{"compound": "reaction Ru(C2H5)Cp(CO)2* → Ru(C2H5)(CO)2* + (Cp)* on Ru(10-15) precovered with 11.8 H per nm²", "system": "1.69 nm² of surface per periodic cell", "method": "rev-vdW-DF2", "remark": "the barrier may be too high, as the path starts above the reactants' lowest state; DFT didn't follow the whole path", "length of the breaking Ru-C bond in the transition state [Å]": 2.19, "magnitude of the TS imaginary frequency with the slab atoms held fixed [cm⁻¹]": 66, "net atomic Bader charges summed over the adsorbate in the transition state [e]": -0.86, "zero-point energy correction to the forward activation energy [eV]": -0.05}
{"compound": "the reaction Ir(cod)(Cp)* → Ir(Cp)* + cod* on Ir(211) precovered with 7.7 O per nm²", "system": "1.82 nm² cell, cod: 1,5-cyclooctadiene", "method": "RPBE//rev-vdW-DF2", "remark": "any barrier to entering the layer is left out", "E_TS − E(gas-phase reactant) [eV]": 1.74}
{"compound": "H/β-Si3N4(10-10) (13.6 adatoms per nm² on the initially bare surface)", "system": "simulation cell with a 1.32 nm² cross-section parallel to the surface", "method": "r2SCAN+rVV10", "remark": "a rebuilt layer, which a real surface needn't reach", "pre-modification mean Bader charge, lifted surface N bonded to 3 added H [e]": -2.28, "mean Bader charge on the modified surface, lifted N bonded to 3 added H [e]": -1.08}
{"compound": "lone N ad-atom on Rh(100)", "method": "r2SCAN+rVV10", "remark": "the program warned about an electronic state", "adatom–Rh bond length (shortest) at the lowest-barrier diffusion transition state [Å]": 1.79, "z_TS − z_top(clean) for the lowest-barrier hop [Å]": 1.24, "Bader charge at the transition state for the most favourable hop [e]": -0.63, "magnitude of the Hirshfeld atomic spin population N↑ − N↓ of the adatom at the easiest hop's saddle point [Bohr magnetons]": 0.00}
{"compound": "amorphous indium gallium zinc oxide with an atomic ratio of In:Ga:Zn = 10:1:1", "system": "O atom (bonded to 1 In and 3 Zn; 3.42 Å from the defect) at interstitial H (charge -1; as a hydroxyl; nearest metals In at 2.3 Å, Zn at 2.4 Å, In at 2.5 Å, In at 2.7 Å and In at 2.9 Å)", "method": "r2SCAN", "remark": "not checked against measurements; a learned potential made the glass; it may ionize in a larger cell; metals trap two of the electrons, and in HSE06 such forms are almost never as stable as charge +1; includes a lasting rearrangement of the glass; without the cell's charged background, about 0.2 eV higher per unit of positive charge; with the core hole its sign may differ", "initial-state ΔBE(O 1s) vs. the O mean in the defect-free film [eV]": -0.05, "O 1s binding energy shift in the initial-state approximation, relative to the same atom without the defect [eV]": 0.06}
{"compound": "nitrogen substituting for oxygen near the interface of amorphous HfO2 on amorphous InGaZn4O7", "system": "at a depth of 5.5 Å in amorphous HfO2 from interface 2, 4-fold coordinated by Hf", "method": "TASK", "remark": "one site in one model; shallow levels aren't counted; includes a wider rearrangement of the stack; a more oxidized form may be more stable", "stable charge state at the a-InGaZn4O7 VBM [e]": 5, "q at E_F = E_CBM of amorphous InGaZn4O7 [e]": -1}
{"compound": "perovskite BaTiO3 with 4 Na for Ba and 4 Ta for Ti in 8 formula units", "system": "one quasi-random cell, stress-free, space group Cc", "method": "r2SCAN+rVV10", "remark": "not checked against measurements", "computed band-gap energy [eV]": 2.45}
{"compound": "the gas-phase protolysis InF3 + CH3C(O)OH → In(CH3C(O)O)F2 + HF", "method": "ωB97X-D3(BJ)", "change in entropy from reactants to products at 298 K and 1 bar [J/(mol K)]": -25.6, "ΔZPE of reaction [kJ/mol]": -6.7}